First-principles data

DFT (r2SCAN) gives Li$_2$Mg$_3$PaSe$_6$ (space group #12) a principal EFG component V$_{zz}$ at the Li site of 0.007 ×10²¹ V/m², an asymmetry parameter of the electric field gradient at Li of 0.35, a Li quadrupolar coupling constant C$_Q$ (absolute value) of 0.0068 MHz and a highest nuclear quadrupole resonance frequency of lithium of 0.0035 MHz.

r²SCAN+U gives BaFe(BO$_3$)$_2$ (space group #2) a principal EFG component V$_{zz}$ at the B site of 2.67 ×10²¹ V/m², an asymmetry parameter of the electric field gradient at B of 0.23, a B quadrupolar coupling constant C$_Q$ (absolute value) of 2.63 MHz and a highest nuclear quadrupole resonance frequency of boron of 1.32 MHz.

r²SCAN+rVV10 predicts that PuHBr$_4$ (space group #2) has a principal EFG component V$_{zz}$ at the H site of 0.59 ×10²¹ V/m², an asymmetry parameter of the electric field gradient at H of 0.03, a H quadrupolar coupling constant C$_Q$ (absolute value) of 0.041 MHz and a highest nuclear quadrupole resonance frequency of hydrogen of 0.031 MHz.

DFT (r2SCAN) gives CoRhAl$_2$ (space group #123) a principal EFG component V$_{zz}$ at the Co site of 0.22 ×10²¹ V/m², an asymmetry parameter of the electric field gradient at Co of 0.00, a Co quadrupolar coupling constant C$_Q$ (absolute value) of 2.28 MHz, a highest nuclear quadrupole resonance frequency of cobalt of 0.488 MHz, a principal EFG component V$_{zz}$ at the Rh site of -1.42 ×10²¹ V/m² and an asymmetry parameter of the electric field gradient at Rh of 0.00.

r²SCAN+rVV10 predicts that TlPbInCl6 (space group P312) has a principal EFG component V$_{zz}$ at the Tl site of 0.11 ×10²¹ V/m², an asymmetry parameter of the electric field gradient at Tl of 0.00, a principal EFG component V$_{zz}$ at the Pb site of 7.59 ×10²¹ V/m², an asymmetry parameter of the electric field gradient at Pb of 0.00, a principal EFG component V$_{zz}$ at the In site of -0.174 ×10²¹ V/m² and an asymmetry parameter of the electric field gradient at In of 0.00.

DFT (r2SCAN) predicts that SrLaRh2In4 (space group Amm2) has a principal EFG component V$_{zz}$ at the Sr site of 5.49 ×10²¹ V/m², an asymmetry parameter of the electric field gradient at Sr of 0.83, a Sr quadrupolar coupling constant C$_Q$ (absolute value) of 40.5 MHz, a highest nuclear quadrupole resonance frequency of strontium of 6.35 MHz, a principal EFG component V$_{zz}$ at the La site of 6.50 ×10²¹ V/m² and an asymmetry parameter of the electric field gradient at La of 0.36.

DFT (r2SCAN) gives HfZrNi$_4$In$_2$ (space group #187) a principal EFG component V$_{zz}$ at the Hf site of -13.6 ×10²¹ V/m², an asymmetry parameter of the electric field gradient at Hf of 0.00, a Hf quadrupolar coupling constant C$_Q$ (absolute value) of 1108 MHz, a highest nuclear quadrupole resonance frequency of hafnium of 237 MHz, a principal EFG component V$_{zz}$ at the Zr site of -5.17 ×10²¹ V/m² and an asymmetry parameter of the electric field gradient at Zr of 0.00.

DFT (r2SCAN) gives Ba2LaCu2TaO8 (space group P4/mmm) a principal EFG component V$_{zz}$ at the Ba site of 3.66 ×10²¹ V/m², an asymmetry parameter of the electric field gradient at Ba of 0.00, a Ba quadrupolar coupling constant C$_Q$ (absolute value) of 20.9 MHz, a highest nuclear quadrupole resonance frequency of barium of 10.4 MHz, a principal EFG component V$_{zz}$ at the La site of -8.48 ×10²¹ V/m² and an asymmetry parameter of the electric field gradient at La of 0.00.

DFT (r2SCAN) gives HfCo$_6$As$_4$ (space group #187) a principal EFG component V$_{zz}$ at the Hf site of -8.13 ×10²¹ V/m², an asymmetry parameter of the electric field gradient at Hf of 0.17, a Hf quadrupolar coupling constant C$_Q$ (absolute value) of 662 MHz and a highest nuclear quadrupole resonance frequency of hafnium of 142 MHz.

DFT (r2SCAN) predicts that Fr$_2$Hf(BO$_3$)$_2$ (space group #166) has a principal EFG component V$_{zz}$ at the Fr site of 19.0 ×10²¹ V/m², an asymmetry parameter of the electric field gradient at Fr of 0.00, a principal EFG component V$_{zz}$ at the Hf site of 9.24 ×10²¹ V/m², an asymmetry parameter of the electric field gradient at Hf of 0.00, a Hf quadrupolar coupling constant C$_Q$ (absolute value) of 753 MHz and a highest nuclear quadrupole resonance frequency of hafnium of 161 MHz.

DFT (r2SCAN) gives CaY2Ru (space group P4/mmm) a principal EFG component V$_{zz}$ at the Ru site of 4.32 ×10²¹ V/m², an asymmetry parameter of the electric field gradient at Ru of 0.00, a Ru quadrupolar coupling constant C$_Q$ (absolute value) of 48.0 MHz and a highest nuclear quadrupole resonance frequency of ruthenium of 14.4 MHz.

DFT (r2SCAN) gives Sc$_3$Ru$_3$Ga$_2$B (space group #189) a principal EFG component V$_{zz}$ at the Sc site of -1.31 ×10²¹ V/m², an asymmetry parameter of the electric field gradient at Sc of 0.27, a Sc quadrupolar coupling constant C$_Q$ (absolute value) of 6.94 MHz, a highest nuclear quadrupole resonance frequency of scandium of 1.48 MHz, a principal EFG component V$_{zz}$ at the Ru site of -6.05 ×10²¹ V/m² and an asymmetry parameter of the electric field gradient at Ru of 0.46.

DFT (r2SCAN) gives Nb$_4$GeC$_2$As (space group #187) a principal EFG component V$_{zz}$ at the As site of -4.20 ×10²¹ V/m², an asymmetry parameter of the electric field gradient at As of 0.00, an As quadrupolar coupling constant C$_Q$ (absolute value) of 31.6 MHz and a highest nuclear quadrupole resonance frequency of arsenic of 15.8 MHz.

DFT (r2SCAN) predicts that NaC$_3$O$_3$N$_3$H$_3$Cl (space group #194) has a principal EFG component V$_{zz}$ at the Cl site of -3.41 ×10²¹ V/m², an asymmetry parameter of the electric field gradient at Cl of 0.00, a Cl quadrupolar coupling constant C$_Q$ (absolute value) of 6.73 MHz and a highest nuclear quadrupole resonance frequency of chlorine of 3.37 MHz.

r²SCAN+U gives bismuth manganese trioxide (space group #15) a principal EFG component V$_{zz}$ at the Bi site of -39.0 ×10²¹ V/m², an asymmetry parameter of the electric field gradient at Bi of 0.29, a Bi quadrupolar coupling constant C$_Q$ (absolute value) of 398 MHz and a highest nuclear quadrupole resonance frequency of bismuth of 65.8 MHz.

DFT (r2SCAN) gives CaSc$_3$Fe (space group #221) a principal EFG component V$_{zz}$ at the Ca site of 0.00 ×10²¹ V/m², a principal EFG component V$_{zz}$ at the Sc site of -5.29 ×10²¹ V/m², an asymmetry parameter of the electric field gradient at Sc of 0.00, a Sc quadrupolar coupling constant C$_Q$ (absolute value) of 28.2 MHz, a highest nuclear quadrupole resonance frequency of scandium of 6.03 MHz and a principal EFG component V$_{zz}$ at the Fe site of 0.00 ×10²¹ V/m².